{"compound": "Na2MgCdF6", "space_group": "R3, No. 146", "method": "mTASK", "calculated smallest direct gap [eV]": 7.252}
{"compound": "wurtzite AlN", "system": "[11-20], [1-100] shear strain component = +2.25%", "method": "GLLB-SC", "calculated smallest direct gap [eV]": 6.541, "experimental value": "unstrained AlN (P63mc): band gap = 6.1 eV"}
{"compound": "CaWO4", "space_group": "I41/a, No. 88", "method": "GW (G0W0@PBE)", "calculated smallest direct gap [eV]": 6.066}
{"compound": "RbAu2As", "space_group": "Cmcm", "method": "HSE06 hybrid DFT", "calculated smallest direct gap [eV]": 1.763}
{"compound": "Cd2ZnSSe2", "space_group": "Cmc21", "method": "GW (G0W0@r2SCAN)", "calculated smallest direct gap [eV]": 2.065}
{"compound": "Mg2HgZnSe4", "space_group": "R3m, No. 160", "method": "r2SCANh", "calculated smallest direct gap [eV]": 1.598}
{"compound": "FrKNaBi", "space_group": "P-3m1", "system": "on the lattice of FrKNaSb", "method": "N12-SX", "calculated smallest direct gap [eV]": 0.177}
{"compound": "Ti3Si4C7", "space_group": "R3m, No. 160", "method": "HSE06 hybrid DFT", "calculated smallest direct gap [eV]": 1.977}